Simulation summary

Ti₆Si₂P (space group P-62m, #189), in the Ti₆Ga₂P lattice by HISS -> average DOS within approximately ±0.2 eV of the Fermi level 0.296 states/eV per atom
Ca₃AuAl₃Si₂ (space group P-62m, #189) by OFR2 (remark: doubtful) -> average DOS within approximately ±0.2 eV of the Fermi level 0.179 states/eV per atom
Pd2RhAl (space group P4/mmm) by LDA -> average DOS within approximately ±0.2 eV of the Fermi level 0.942 states/eV per atom, average electron speed at the Fermi level 3.763 10⁵ m/s
Hf₂Nb₂Zn (space group I4/mmm, #139) by optB86b-vdW -> average DOS within approximately ±0.2 eV of the Fermi level 1.007 states/eV per atom